First-principles data

Calculations on a Si dangling bond (backed by two O and one Si) with added O near the interface of SiO2 on Si(001) (model 2) (0.9 angstroms inside the SiO2 (amorphous) from interface 1) with HISS (remark: one site in one model; shallow levels aren't counted; a lower structure may be missing; the passivant also bonds to other atoms) yield a stable charge with the Fermi level at the VBM of Si of 1 e and a stable charge with the Fermi level at the CBM of Si of -1 e.